Computed values

Crystal & Space group & System & experimental value & Functional & Remark & Magnetization M [μ_B/atom] \\
\hline
Fe2RhCo & Fm-3m & - & - & PBEsol & - & 2.14 \\
Na₄TlVO₄ & No. 59 & - & - & r2SCAN & - & 0.20 \\
MnRuCo2Pb2 & P-3m1 & +0.75% uniaxial strain along [1-100] & - & PBE & - & 0.94 \\
CrPCl & - & two-dimensional crystal & - & r2SCAN & - & 0.67 \\
beta-FeB & Pnma & +1.6% biaxial strain in the (001) plane & unstrained FeB (FeB type, Pnma): saturation moment per atom 0.56 μB (bulk magnetic measurements) & LDA & - & 0.54 \\
RhCo & R-3m & at 1.5 GPa & - & LDA & - & 0.66 \\
Fe₆CoPt & No. 123 & uniaxially strained by -2.4% along [110] & - & PBE & - & 2.28 \\
Pb₂FeNbO₆ & No. 25 & ferromagnetic order & - & r2SCAN & - & 0.47 \\
TiNbO₄ & No. 115 & at 6 GPa & - & r2SCAN & - & 0.17 \\
VSe₂ & No. 160 & - & - & LDA & - & 0.12 \\
MnSe & No. 194 & - & - & AM05 & not the ground state & 1.99 \\
Na2MnGeO4 & Pc & - & - & r2SCAN & - & 0.62 \\
TiNbCo₄ & No. 216 & - & - & PBEsol & doubtful & 0.21 \\
VAlO₃ & No. 148 & - & - & r2SCAN & - & 0.00 \\
Ce₂BiO₂ & No. 139 & - & - & PBE & - & 0.21 \\
L10 MnNi & No. 123 & at 12 GPa & - & PBEsol & - & 0.00 \\
CoF2 & P42/mnm & -4.5% biaxial strain in the (001) plane & - & PBE & - & 0.00 \\
YMn₂GeC & No. 63 & ferromagnetic order & - & r2SCAN & - & 0.72 \\
Pb₂HfVO₆ & No. 99 & - & - & r2SCAN & - & 0.00 \\
ZrTiCl₆ & No. 162 & - & - & r2SCAN & - & 0.07 \\
VTe₂ & - & two-dimensional crystal, using the CrTe₂ cell parameters & - & PBE & - & 0.38 \\
MnFe₂ & No. 164 & under biaxial strain of -1.5% in the (0001) plane & - & LDA & - & 1.58 \\
HfMn & No. 187 & - & - & PBEsol & not the ground state & 1.47 \\
MnFeAs & P-62m & -1% biaxial strain in the (0001) plane & - & PBEsol & - & 1.38 \\